First-principles data

| compound | theory | remark | result |
|---|---|---|---|
| amorphous Ge31Sb37Se32 | r2SCAN+rVV10 | a learned potential made the glass | phonon heat capacity Cv(100 K) in the harmonic approximation 0.198 J/g·K; phonon heat capacity Cv(150 K) in the harmonic approximation 0.231 J/g·K; phonon heat capacity Cv(200 K) in the harmonic approximation 0.246 J/g·K; phonon heat capacity Cv(250 K) in the harmonic approximation 0.253 J/g·K; phonon heat capacity Cv(300 K) in the harmonic approximation 0.258 J/g·K; phonon heat capacity Cv(400 K) in the harmonic approximation 0.262 J/g·K |
| amorphous Si0.51Ca0.49O0.989N0.347 | r2SCAN+rVV10 | a learned potential made the glass | phonon heat capacity Cv(500 K) in the harmonic approximation 0.893 J/g·K; phonon heat capacity Cv(600 K) in the harmonic approximation 0.937 J/g·K |
| amorphous Al50N50 | r2SCAN+rVV10 | a learned potential made the glass | phonon heat capacity Cv(500 K) in the harmonic approximation 1.00 J/g·K; phonon heat capacity Cv(600 K) in the harmonic approximation 1.06 J/g·K |
| amorphous 53.9ZnO·33.7GeO2·12.4Ga2O3 | r2SCAN+rVV10 | a learned potential made the glass | phonon heat capacity Cv(500 K) in the harmonic approximation 0.585 J/g·K; phonon heat capacity Cv(600 K) in the harmonic approximation 0.606 J/g·K |
| amorphous W68Co12Zr8Si12 | r²SCAN | a learned potential made the glass | phonon heat capacity Cv(100 K) in the harmonic approximation 0.113 J/g·K; phonon heat capacity Cv(150 K) in the harmonic approximation 0.140 J/g·K; phonon heat capacity Cv(200 K) in the harmonic approximation 0.153 J/g·K; phonon heat capacity Cv(250 K) in the harmonic approximation 0.160 J/g·K; phonon heat capacity Cv(300 K) in the harmonic approximation 0.164 J/g·K; phonon heat capacity Cv(400 K) in the harmonic approximation 0.168 J/g·K |
| amorphous Si93Zr7 oxynitride with 87% N | r2SCAN+rVV10 | a learned potential made the glass | phonon heat capacity Cv(100 K) in the harmonic approximation 0.161 J/g·K; phonon heat capacity Cv(150 K) in the harmonic approximation 0.300 J/g·K; phonon heat capacity Cv(200 K) in the harmonic approximation 0.430 J/g·K; phonon heat capacity Cv(250 K) in the harmonic approximation 0.545 J/g·K; phonon heat capacity Cv(300 K) in the harmonic approximation 0.642 J/g·K; phonon heat capacity Cv(400 K) in the harmonic approximation 0.787 J/g·K |
| amorphous Ge8As12S80 | r2SCAN+rVV10 | a learned potential made the glass | phonon heat capacity Cv(100 K) in the harmonic approximation 0.323 J/g·K; phonon heat capacity Cv(150 K) in the harmonic approximation 0.417 J/g·K; phonon heat capacity Cv(200 K) in the harmonic approximation 0.479 J/g·K; phonon heat capacity Cv(250 K) in the harmonic approximation 0.518 J/g·K; phonon heat capacity Cv(300 K) in the harmonic approximation 0.544 J/g·K; phonon heat capacity Cv(400 K) in the harmonic approximation 0.573 J/g·K |
| amorphous 59.9ZrO2·13La2O3·13.6HfO2·13.6TiO2 | r2SCAN+rVV10 | a learned potential made the glass | phonon heat capacity Cv(100 K) in the harmonic approximation 0.169 J/g·K; phonon heat capacity Cv(150 K) in the harmonic approximation 0.256 J/g·K; phonon heat capacity Cv(200 K) in the harmonic approximation 0.322 J/g·K; phonon heat capacity Cv(250 K) in the harmonic approximation 0.370 J/g·K; phonon heat capacity Cv(300 K) in the harmonic approximation 0.405 J/g·K; phonon heat capacity Cv(400 K) in the harmonic approximation 0.448 J/g·K |
| amorphous Zr0.45Hf0.34Y0.21O1.676N0.146 | r2SCAN+rVV10 | a learned potential made the glass | phonon heat capacity Cv(100 K) in the harmonic approximation 0.149 J/g·K; phonon heat capacity Cv(150 K) in the harmonic approximation 0.227 J/g·K; phonon heat capacity Cv(200 K) in the harmonic approximation 0.287 J/g·K; phonon heat capacity Cv(250 K) in the harmonic approximation 0.331 J/g·K; phonon heat capacity Cv(300 K) in the harmonic approximation 0.363 J/g·K; phonon heat capacity Cv(400 K) in the harmonic approximation 0.402 J/g·K |
| amorphous Fe73Cr6Si5B16 | r²SCAN | a learned potential made the glass | phonon heat capacity Cv(100 K) in the harmonic approximation 0.237 J/g·K; phonon heat capacity Cv(150 K) in the harmonic approximation 0.338 J/g·K; phonon heat capacity Cv(200 K) in the harmonic approximation 0.399 J/g·K; phonon heat capacity Cv(250 K) in the harmonic approximation 0.436 J/g·K; phonon heat capacity Cv(300 K) in the harmonic approximation 0.460 J/g·K; phonon heat capacity Cv(400 K) in the harmonic approximation 0.487 J/g·K |
| amorphous Fe66Zr18B16 | r²SCAN | a learned potential made the glass | phonon heat capacity Cv(500 K) in the harmonic approximation 0.432 J/g·K; phonon heat capacity Cv(600 K) in the harmonic approximation 0.439 J/g·K |
| amorphous Si74N17O9 (mass density 2.383 g cm⁻³) | r2SCAN+rVV10 | a learned potential made the glass | phonon heat capacity Cv(100 K) in the harmonic approximation 0.266 J/g·K; phonon heat capacity Cv(150 K) in the harmonic approximation 0.432 J/g·K; phonon heat capacity Cv(200 K) in the harmonic approximation 0.561 J/g·K; phonon heat capacity Cv(250 K) in the harmonic approximation 0.657 J/g·K; phonon heat capacity Cv(300 K) in the harmonic approximation 0.729 J/g·K; phonon heat capacity Cv(400 K) in the harmonic approximation 0.824 J/g·K |
| amorphous Ta69Ti21Zr10 | r²SCAN | a learned potential made the glass; some cells are partly ordered | phonon heat capacity Cv(100 K) in the harmonic approximation 0.125 J/g·K; phonon heat capacity Cv(150 K) in the harmonic approximation 0.148 J/g·K; phonon heat capacity Cv(200 K) in the harmonic approximation 0.158 J/g·K; phonon heat capacity Cv(250 K) in the harmonic approximation 0.163 J/g·K; phonon heat capacity Cv(300 K) in the harmonic approximation 0.166 J/g·K; phonon heat capacity Cv(400 K) in the harmonic approximation 0.169 J/g·K |
| amorphous W62Ta27Ni11 | r²SCAN | a learned potential made the glass; some cells are partly ordered | phonon heat capacity Cv(100 K) in the harmonic approximation 0.105 J/g·K; phonon heat capacity Cv(150 K) in the harmonic approximation 0.126 J/g·K; phonon heat capacity Cv(200 K) in the harmonic approximation 0.134 J/g·K; phonon heat capacity Cv(250 K) in the harmonic approximation 0.139 J/g·K; phonon heat capacity Cv(300 K) in the harmonic approximation 0.141 J/g·K; phonon heat capacity Cv(400 K) in the harmonic approximation 0.144 J/g·K |
| amorphous Si33C55N12 (mass density 2.682 g cm⁻³) | r2SCAN+rVV10 | a learned potential made the glass | phonon heat capacity Cv(500 K) in the harmonic approximation 1.06 J/g·K; phonon heat capacity Cv(600 K) in the harmonic approximation 1.14 J/g·K |
| amorphous Hf60Zr28Al12 oxide | r2SCAN+rVV10 | a learned potential made the glass | phonon heat capacity Cv(500 K) in the harmonic approximation 0.390 J/g·K; phonon heat capacity Cv(600 K) in the harmonic approximation 0.404 J/g·K |
| amorphous Zr0.37La0.36Hf0.27O1.108N0.475 | r2SCAN+rVV10 | a learned potential made the glass | phonon heat capacity Cv(500 K) in the harmonic approximation 0.375 J/g·K; phonon heat capacity Cv(600 K) in the harmonic approximation 0.386 J/g·K |
| amorphous Si0.78Zr0.22O1.24N0.507 | r2SCAN+rVV10 | a learned potential made the glass | phonon heat capacity Cv(500 K) in the harmonic approximation 0.797 J/g·K; phonon heat capacity Cv(600 K) in the harmonic approximation 0.846 J/g·K |
| amorphous Ge35S65 | r2SCAN+rVV10 | a learned potential made the glass | phonon heat capacity Cv(100 K) in the harmonic approximation 0.273 J/g·K; phonon heat capacity Cv(150 K) in the harmonic approximation 0.362 J/g·K; phonon heat capacity Cv(200 K) in the harmonic approximation 0.419 J/g·K; phonon heat capacity Cv(250 K) in the harmonic approximation 0.454 J/g·K; phonon heat capacity Cv(300 K) in the harmonic approximation 0.476 J/g·K; phonon heat capacity Cv(400 K) in the harmonic approximation 0.502 J/g·K |
| amorphous Ge29Sb20Te51 | r2SCAN+rVV10 | a learned potential made the glass | phonon heat capacity Cv(500 K) in the harmonic approximation 0.223 J/g·K; phonon heat capacity Cv(600 K) in the harmonic approximation 0.224 J/g·K |
| amorphous 26.6B2O3·50.6ZnO·22.8SiO2 | r2SCAN+rVV10 | a learned potential made the glass | phonon heat capacity Cv(100 K) in the harmonic approximation 0.266 J/g·K; phonon heat capacity Cv(150 K) in the harmonic approximation 0.387 J/g·K; phonon heat capacity Cv(200 K) in the harmonic approximation 0.485 J/g·K; phonon heat capacity Cv(250 K) in the harmonic approximation 0.568 J/g·K; phonon heat capacity Cv(300 K) in the harmonic approximation 0.636 J/g·K; phonon heat capacity Cv(400 K) in the harmonic approximation 0.741 J/g·K |
| amorphous 70.1ZnO·18.8Ga2O3·11Al2O3 | r2SCAN+rVV10 | a learned potential made the glass | phonon heat capacity Cv(500 K) in the harmonic approximation 0.619 J/g·K; phonon heat capacity Cv(600 K) in the harmonic approximation 0.640 J/g·K |
| amorphous As27Sb23Se50 | r2SCAN+rVV10 | a learned potential made the glass | phonon heat capacity Cv(100 K) in the harmonic approximation 0.209 J/g·K; phonon heat capacity Cv(150 K) in the harmonic approximation 0.244 J/g·K; phonon heat capacity Cv(200 K) in the harmonic approximation 0.260 J/g·K; phonon heat capacity Cv(250 K) in the harmonic approximation 0.268 J/g·K; phonon heat capacity Cv(300 K) in the harmonic approximation 0.273 J/g·K; phonon heat capacity Cv(400 K) in the harmonic approximation 0.278 J/g·K |
| amorphous As32Ge24Te44 | r2SCAN+rVV10 | a learned potential made the glass | phonon heat capacity Cv(500 K) in the harmonic approximation 0.252 J/g·K; phonon heat capacity Cv(600 K) in the harmonic approximation 0.253 J/g·K |